Calculated properties

- ZrO₂:Ce (Pca2₁, Ce on 18.8% of cation sites), fully relaxed, single Zr₂₆Ce₆O₆₄ SQS: LDA (remark: not checked against measurements) bulk modulus K (VRH) 228 GPa, arithmetic mean of the Voigt and Reuss shear moduli 93 GPa
- Al₃Sc (#221), palladium dopant on an aluminum site (PdAl), rich conditions defined by equilibrium with the elemental solids or by vacancy formation energies falling to zero, other intermetallic or compound phases disregarded: r2SCAN (remark: not checked against measurements) heat of solution of bulk palladium at the Al-rich limit -1.24 eV, heat of solution of bulk palladium at the Sc-rich limit -1.90 eV